First-principles data

ordered KTa0.25Nb0.75S3 [R3m, No. 160] by PBEsol (remark: doubtful: the cell and its end members may not have kept one structure) => mixing energy relative to KNbS3 and KTaS3 in the R3m structure -0.216 meV/atom
ordered KTa0.5Nb0.5S3 [Pm, No. 6] by LDA (remark: doubtful: it includes the strain energy of another functional's geometry) => mixing energy relative to KNbS3 and KTaS3 in the R3m structure -0.422 meV/atom